NpF4 [C2/c]; r²SCAN+U; ⟨q_Bader⟩(Np) 2.92 e; ⟨q_Bader⟩(F) -0.73 e
monoclinic cesium cerium bismuth selenide Cs2CeBi2Se6 [#12]; r²SCAN+rVV10; ⟨q_Bader⟩(Cs) 0.80 e; ⟨q_Bader⟩(Ce) 1.85 e; ⟨q_Bader⟩(Bi) 1.19 e; ⟨q_Bader⟩(Se) -0.97 e
tetragonal intermetallic ZnGa2Al9 [#123]; r²SCAN; ⟨q_Bader⟩(Zn) -0.61 e; ⟨q_Bader⟩(Ga) -0.89 e; ⟨q_Bader⟩(Al) 0.27 e
monoclinic barium bismuth antimonide Ba3Bi2Sb4 [#12]; r²SCAN+rVV10; ⟨q_Bader⟩(Ba) 1.30 e; ⟨q_Bader⟩(Bi) -0.54 e; ⟨q_Bader⟩(Sb) -0.71 e
cubic antiperovskite Ca3SbN; r²SCAN; ⟨q_Bader⟩(Ca) 1.39 e; ⟨q_Bader⟩(Sb) -2.12 e; ⟨q_Bader⟩(N) -2.06 e
tetragonal calcium cobalt platinum germanide Ca2CoPt3Ge4 [#115]; r²SCAN; ⟨q_Bader⟩(Ca) 1.45 e; ⟨q_Bader⟩(Co) 0.00 e; ⟨q_Bader⟩(Pt) -1.25 e; ⟨q_Bader⟩(Ge) 0.21 e
NiAu2GeO4 [P2/m]; r²SCAN+U; ⟨q_Bader⟩(Ni) 1.33 e; ⟨q_Bader⟩(Au) 0.45 e; ⟨q_Bader⟩(Ge) 2.48 e; ⟨q_Bader⟩(O) -1.18 e
Hf2MoIr [P4/mmm]; r²SCAN; ⟨q_Bader⟩(Hf) 1.42 e; ⟨q_Bader⟩(Mo) -1.03 e; ⟨q_Bader⟩(Ir) -1.81 e